Task: estimate the DD-PBE0 on HSE06 geometries result for H in an interstitial position adjacent to a Mg dopant on a Si site in alpha-quartz silicon dioxide (charge 0, spin 1/2, about C1 symmetry, nucleus: O with 2 Si at 1.61 to 1.62 Å, 5.06 Å from the atom with the most spin).
Answer: ¹⁷O isotropic hyperfine coupling constant -6.01 MHz, anisotropic ¹⁷O hyperfine coupling constant b (A∥ = a + 2b) -4.49 MHz, ¹⁷O nuclear quadrupole coupling e²Qq/h -5.39 MHz and Voronoi spin population of the atom 0.022 electrons

Task: estimate the HSE06 on r2SCAN geometries result for an O atom (bonded to 2 In, 1 Ga and 1 Zn; 3.44 Å from the defect) at an O vacancy holding one H (charge -1; as H on metal; the missing O was bonded to 3 In and 1 Ga; nearest metals Ga at 1.5 Å, Zn at 1.9 Å, Ga at 2.2 Å, Zn at 3.2 Å and Ga at 3.3 Å) in am-InGaZnO4 (remark: such values missed their lab check; a learned potential made the glass; metals trap two of the electrons, and in HSE06 such forms are almost never as stable as charge +1).
Answer: NQCC C_Q for ¹⁷O 2.12 MHz